Simulation summary

Within r2SCAN+rVV10, the etch step (*O)2SiF2 + CF3(g) → (*O)SiF2• + *OCF3 (CF3• breaking the Si-O back bond, from the O side; once the site has reacted with 1 HF) on (101)-oriented SiO2 in the alpha-cristobalite phase with 4.9 surface F atoms per nm² (cell area 1.63 nm²) (remark: other bonds change too; charges from the smooth valence density) is found to have a Bader charge QB (reacting Si, TS) of 3.29 e, a Bader charge QB (reacting O, TS) of -1.46 e and a Bader charge QB (reacting C, TS) of 1.83 e.